formula & space group & theory & bulk elastic modulus [GPa] \\
\hline
CrTiTe4 & C2/m & r²SCAN+rVV10 & 34 \\
hexagonal Sc$_{6}$MoBi$_{2}$ intermetallic & P$\bar{6}$2m & DFT (r2SCAN) & 70 \\
La2PdGa & Amm2 & DFT (r2SCAN) & 53 \\
orthorhombic Sc$_{3}$MgGa intermetallic & Cmcm & DFT (r2SCAN) & 65 \\
Ga2SeS & P-3m1 & r²SCAN+rVV10 & 34 \\
triclinic NaLi$_{2}$BP$_{2}$O$_{8}$ & P$\bar{1}$ & DFT (r2SCAN) & 67 \\
tetragonal CsSbClF$_{3}$ & I$\bar{4}$2m & DFT (r2SCAN) & 16 \\
cubic ZrNiCuZn intermetallic & F$\bar{4}$3m & DFT (r2SCAN) & 147 \\